Computed values

Formula; Symmetry; System; Functional; Remark; Result; experiment
Te-doped Ge (Fd-3m, 6.8×10²⁰ cm⁻³, 1.56 at.% substitutional Te); -; neutral dopants on a regular lattice, r2SCAN cell of the dopant-free crystal, SOC off, L valley used for the CBM; LAK on r2SCAN geometries; not checked against measurements; number of free electrons per dopant 2; -
adsorbed CH3Cl on Si/Ti-terminated Ti5Si3(0001); -; -; rev-vdW-DF2; "the program warned about an electronic state; some starts fell apart, so it may be short-lived"; "zero-point energy change on adsorption 0.03 eV; net Bader charge on the adsorbate -0.05 e; work function change on adsorption (one adsorbate per 1.44 nm²) -0.49 eV; highest harmonic wavenumber of the adsorbate 3091 cm-1"; -
the aqueous cleavage of the Si-O bond of Si(OH)3-OHf(OH)3 (a cluster model of a silicate of Hf) by HF with H3O⁺; -; 3 further explicit waters, etchant at 1 mol/L, its parts already together, associative path; ωB97M-V/SMD//B3LYP-D4; "this method missed its lab check; the metal has fewer neighbors than in many solids, so may react far more easily than its film; the metal may hold too few waters; forms with a further bridge, which can be much lower, were left out"; "gas-phase electronic part of the Gibbs energy barrier at 25 °C -0.6 kJ/mol; continuum solvation part of the Gibbs energy barrier at 25 °C 56.7 kJ/mol; zero-point part of the Gibbs energy barrier at 25 °C -2.1 kJ/mol; thermal enthalpy part of the Gibbs energy barrier at 25 °C -3.9 kJ/mol; entropic (-TΔS) part of the Gibbs energy barrier at 25 °C 9.2 kJ/mol"; -
non-crystalline SiO2 carrying 4.1 Si-CH3 terminations per nm² of surface; -; "C atom (in C7H6O; bonded to H, O and C, and to C of the surface) of reacted benzaldehyde (turned into C8H9O (with CH3 from the slab, on Si)), at a coverage of 0.69/nm²"; r2SCAN ΔSCF on r2SCAN+rVV10 geometries; "its lab check passed, but had no case like this; one small patch, and a learned potential made the glass; other products may be lower"; core-level C 1s binding energy (from the vacuum level of the adsorbate-free surface, calibrated to one measured line) 291.16 eV; -
ZnO; -; Sn(Zn), charge +1, spin 1/2, about C3v symmetry, nucleus: Zn with 4 O at 1.94 to 2.05 Å, 3.29 Å from the atom with the most spin, mean of 3 alike; HSE06; probably depends on the cell's size; "quadrupole coupling eQVzz/h of ⁶⁷Zn 17.9 MHz; field-gradient asymmetry η 0.37; net spin on the atom (in its Voronoi cell) 0.010 electrons; net s spin on the atom (in its PAW sphere) 0.004 electrons; net p spin on the atom (in its PAW sphere) 0.001 electrons"; -
hydroxylated (0001) surface of hexagonal La2O3 with 10.0 OH groups per nm²; -; "C atom (in C2H5S; bonded to 2 H, C and S) of reacted EtSH (split into C2H5S (on La) and H (on O)), at a coverage of 0.83/nm²"; PBEsol ΔSCF on r2SCAN+rVV10 geometries; "its lab check passed, but had no case like this; one of several forms of this termination; the surface is metastable, as it has a lower form; other products may be lower; a little less sure, as it converged slowly"; core-level C 1s binding energy (from the vacuum level of the adsorbate-free surface, calibrated to one measured line) 289.09 eV; -
TiN; Fm-3m; (375) surface, unreconstructed, vicinal to N-ended (111), lowest-energy edge termination in PBEsol at midway chemical potentials, whose least coordinated atom is N with 3 neighbours, with 1 fewer N atom per period than the crystal and its terraces would have; LDA on rescaled PBEsol geometries; not checked against measurements; work function 5.08 eV; TiN (Fm-3m): work function 4.7 eV
cyclo[CCCH2CH2CCCH2CH] adsorbed on Ru(0001); -; -; optB88-vdW//rev-vdW-DF2; the same calculation in rev-vdW-DF2 missed its lab check; formation energy (against CH4(g) and H2(g)) 7.31 eV; -
amorphous InGaZnO_x (In/Ga/Zn molar ratio 5/1/6); -; "Zn atom (bonded to 4 O; 3.75 Å from the defect) at interstitial H (charge +1; as a hydroxyl; nearest metals Zn at 2.5 Å, Zn at 2.6 Å, In at 2.6 Å, In at 2.6 Å and In at 2.8 Å)"; HSE06 on r2SCAN geometries; "such values missed their lab check; a learned potential made the glass"; quadrupole coupling C_Q of ⁶⁷Zn 14.0 MHz; -
homogeneous gas-phase protolytic reaction between CuCl and N2H4 producing Cu(NH2NH) and HCl; -; -; PW6B95-D3(BJ)//ωB97X-D3(BJ); the same calculation in ωB97M-V missed its lab check on transition metals' reaction enthalpies; reaction enthalpy at 298 K 140.6 kJ/mol; -
Li-Hf co-doped wurtzite AlN with 2.08% Li and 4.17% Hf on the cation sites; -; 0 GPa, Al45Hf2LiN48 quasirandom supercell, single configuration; r2SCAN+rVV10; this method missed its lab check; electromechanical coupling kt² 9.1 %; -
gas-phase oxygen transfer Rh(acac) + N2O → RhO(acac) + N2; -; acac: acetylacetonate; r2SCAN-D4//ωB97X-D3(BJ); "the same calculation in ωB97M-V missed its lab check on transition metals' reaction enthalpies; a ground state's spin is unsure"; reaction enthalpy at 298 K -243.9 kJ/mol; -
MoOCl4 + H2O → Mo(OH)2Cl4 (addition, gas phase); -; -; transition-state theory with Eckart tunneling on PW6B95-D3(BJ)//ωB97X-D3(BJ); "not checked against measurements; may be far slower at low pressure"; "log10 of the rate constant in cm³ molecule⁻¹ s⁻¹ (100 °C, high-pressure limit) -29.3; log10 of the rate constant in cm³ molecule⁻¹ s⁻¹ (200 °C, high-pressure limit) -26.1; log10 of the rate constant in cm³ molecule⁻¹ s⁻¹ (300 °C, high-pressure limit) -23.8; log10 of the rate constant in cm³ molecule⁻¹ s⁻¹ (400 °C, high-pressure limit) -22.2"; -
polar orthorhombic (Pca21) ZrO2 with Ti on 6.25% of the cation sites; -; (111) film at 0% biaxial strain, one quasi-random Zr30Ti2O64 cell, uniform polarization reversal with the polar and spacer layers swapping roles; PBEsol; not checked against measurements; "switching barrier 38.5 meV per formula unit; energy of the reversed state relative to the start, with the dopants left in place 0.0 meV per formula unit; spontaneous polarization (half the charge switched along c) 53.8 μC/cm²"; -
wurtzite Al0.67Sc0.33N(0001) film sandwiched between Ru-terminated RuAl(001) electrodes under short-circuit conditions; -; 8 cation planes thick, ordered alloy with zigzag chains of the rarer cation, CsCl-type RuAl strained to fit the film, abrupt single-domain model, planes counted from the interface that the polarization points away from; r2SCAN+rVV10; "not checked against measurements; the electrode is strained by up to 5.5%"; "mean cation Bader charge in cation plane 1 2.20 e; mean cation Bader charge in cation plane 2 2.23 e; mean cation Bader charge in cation plane 3 2.23 e; mean cation Bader charge in cation plane 4 2.22 e; mean cation Bader charge in cation plane 5 2.23 e; mean cation Bader charge in cation plane 6 2.22 e"; -
Li-Nb co-doped wurtzite GaN with 4.17% Li and 4.17% Nb on the cation sites; -; fully relaxed, single Ga44Li2Nb2N48 SQS, single domain; LDA; not checked against measurements; "elastic constant C11 334 GPa; elastic constant C12 133 GPa; elastic constant C13 101 GPa; elastic constant C33 361 GPa; elastic constant C44 87 GPa"; -